tetragonal CdZnSi$_2$As$_4$ (I$\bar{4}$) was studied in PET-MAD-S 1.6+D3(BJ) (machine-learned potential), where its elastic constant C44 equals 51.92 GPa, its Poisson's ratio (Hill average) equals 0.263, its longitudinal speed of sound in a polycrystal equals 4.964 km/s, its transverse speed of sound in a polycrystal equals 2.816 km/s and its elastic Debye temperature equals 331.0 K.

P substituting for N (site 2 of 4) in ScGa3Al2N6 (R3) (1 in 24) was studied in r2SCAN meta-GGA, where its calculated widest gap near the Fermi level equals 2.978 eV and its calculated gap between filled and empty levels equals 2.978 eV.